First-principles data

Task: estimate the DFT-PBE result for the (010) surface plane of Os2P2NCl [Pc] (5.6 Å slab).
Answer: conduction band minimum below the vacuum level 4.59 eV

Q: What does DFT (r2SCAN) give for V_Ti^× in TiPbBa2O6 [P4mm] (40 atoms/cell)?
A: The net spin magnetization integrated over the cell is 4 μ_B and the largest local magnetic moment (spin contribution) is 0.940 μ_B.

Q: What does DFT (LDA) give for Lu_Hf (6-fold site) in Hf2S2SeTe [P3m1] (1 of 8 replaced)?
A: The electronic density of states near the Fermi level (within about 0.4 eV) is 0.217 states/eV per atom.

Task: estimate the DFT (r2SCAN) result for Sn substituting for Al in Al [Fm-3m] (1 in 27).
Answer: a 4.028 angstrom, mean dopant-site bond length (CN = 12) 2.909 angstrom and atomic volume change ΔΩ/Ω0 2.555 %

Q: What does DFT-PBE give for the (100) surface of Ga3As2Sb [I-4m2] (4.1 Å film)?
A: The IP is 4.85 eV.

Q: What does PW91 give for Hg_B in w-BN (1 of 18 replaced)?
A: The calculated max. energy gap near EF is 4.407 eV and the calculated HOMO-LUMO gap is 0.000 eV.
Measurements on undoped BN (hexagonal, P63/mmc) find a band gap of 6.4 eV (approximate).

Task: estimate the DFT-PBE result for Ge_Sn^× in SnGe7 [Pmm2] (32 atoms/cell).
Answer: mean radial displacement of the defect's first coordination shell (positive outward) -0.126 angstrom and largest atomic shift in the host crystal 0.127 angstrom

Task: estimate the rVV10 result for a neutral Cu vacancy (site 1 of 2) in Cu4InGa3O8 [P2/m] (32-atom cell).
Answer: net spin magnetization integrated over the cell 0.997 μ_B and largest local magnetic moment (spin contribution) 0.141 μ_B

Task: estimate the DFT (LDA) result for the (0001) surface plane of AuAg3S2 [R32] (11.0 Å slab).
Answer: conduction band minimum below the vacuum level 5.14 eV

Task: estimate the TPSS result for a sheet of BiSb3Se2Te4 (remark: doubtful).
Answer: harmonic mean of the directional hole effective masses 1.011 m_e

Task: estimate the MACE-MPA-0 (machine-learned potential) result for PtCu [P4/mmm].
Answer: mean atomic volume 13.8 Å^3/atom

Task: estimate the DFT (LDA) result for SnSiO4 [Pmmm].
Answer: calculated Eg 1.72 eV

Task: estimate the PBE+D3(BJ) result for V_Mg^× (site 1 of 2) in Mg2GeSiN4 [P2_1] (32 atoms/cell).
Answer: net spin magnetization integrated over the cell 2 μ_B and largest local magnetic moment (spin contribution) 0.435 μ_B

Q: What does rSCAN give for V_N^× in Ti2CN [R-3m] (28 atoms/cell)?
A: The electronic density of states near the Fermi level (within about 0.4 eV) is 0.291 states/eV per atom.

Task: estimate the DFT (r2SCAN) result for the (10-10) surface of Ti3CN2 [P-3m1] (7.9 Å film) (remark: doubtful: it includes the strain energy of another functional's geometry).
Answer: surface formation energy 3.19 J/m²

Q: What does DFT-PBEsol give for Pt3Ge2 [Cmcm]?
A: The electronic density of states near the Fermi level (within about 0.4 eV) is 0.406 states/eV per atom.